Simulation summary

formula & space group & case & functional & remark & result & lab value \\
\hline
SrCa$_{2}$(PO$_{4}$)$_{2}$ & #148 & - & HSE & - & volume 12.0 Å³ per atom & - \\
MgBeTe2 & I-42d & - & r²SCAN & - & largest principal value of the r2SCAN BTE lattice thermal conductivity tensor at 300 K 16.69 W m-1 K-1 & - \\
thorium tantalum oxide ThTa$_{2}$O$_{7}$ & #12 & - & the Bethe-Salpeter equation for an X-ray absorption spectrum (on r²SCAN's bands) & at one of O's 7 sites & BSE-calculated cross-section σ at the first peak of the oxygen K-edge NEXAFS spectrum 2.18 Mb & - \\
chalcopyrite CdSiAs2 & I-42d & - & HSE & - & volume 24.0 Å³ per atom & - \\
SrPd2As2 & I4/mmm & (103) surface & r²SCAN & - & surface formation energy 0.62 J/m² & - \\
cesium nickel fluoride Cs$_{2}$NiF$_{6}$ & #225 & - & Boltzmann equation in r²SCAN & - & r2SCAN average phonon linewidth-to-frequency ratio at 300 K 10.1 % & - \\
trirutile MgTa$_{2}$O$_{6}$ & - & temperature: 300, mass of: Ta, mass: 121.8 & Boltzmann equation in r²SCAN, with Ta's mass set to 121.8 & - & r2SCAN Boltzmann-transport lattice thermal conductivity κ$_{lat}$ at 300 K, averaged over x, y and z, with the mass of one element artificially changed 6.76 W m-1 K-1; maximum directional κ$_{L}$ at 300 K from the r2SCAN phonon Boltzmann transport equation with one element's mass modified 6.85 W m-1 K-1; lowest directional κ$_{L}$ at 300 K (r2SCAN, phonon BTE, mass of one element altered) 6.56 W m-1 K-1; ratio of κ$_{ph}$ along the most conductive direction to that along the least conductive at 300 K with one element assigned a different mass (Boltzmann transport, r²SCAN meta-GGA) 1.04; orientationally averaged lattice thermal conductivity κ$_{l}$ at 300 K with monoisotopic elements and mass substitution on one species (Peierls–Boltzmann equation, r2SCAN) 6.78 W m-1 K-1; mean phonon Γ/ω at 300 K (r2SCAN BTE, atomic mass of one species altered) 3.17 % & - \\
ahrensite (Fe$_{2}$SiO$_{4}$) & - & - & r²SCAN+U with independent particles and r²SCAN+U's gap, at long wavelengths & - & long-wavelength birefringence in the independent-particle approximation 0.019; independent-particle refractive index in the long-wavelength limit 1.97 & Fe2SiO4 (fayalite, Pnma): size of the birefringence = 0.05 (at 589 nm), refractive index = 1.88 (at 589 nm, single value for birefringent crystal) \\
double perovskite Ba2MnMoO6 & Fm-3m & - & HSE06 with independent particles & - & ε$_{∞}$ (HSE06-IPA) 4.84; linear absorption coefficient at a wavelength of 193 nm from HSE06 hybrid-functional bands 37.65 per μm & - \\
Sc$_{2}$TeS$_{2}$ & #164 & - & HSE06+D3 & - & total magnetic moment per atom 0.00 μB/atom & - \\
FeGa intermetallic & #123 & - & r²SCAN+DMFT at 600 K with a fixed double counting & - & visible light transmittance of a 10 nm metal film (DMFT) 29 %; E$_{g}$ from paramagnetic DMFT optics 0.0 eV; ratio of DMFT to DFT optical spectral weight up to 0.5 eV 59 %; absorption coefficient at a wavelength of 5000 nm from dynamical mean-field theory 30.8 per μm; R(5000 nm) from DMFT 86 %; flat-surface solar absorptivity calculated by DMFT 47.6 % & - \\
strontium rhodium oxide Sr$_{2}$RhO$_{3}$ & #71 & - & r²SCAN & - & formation energy -2.30 eV/atom & - \\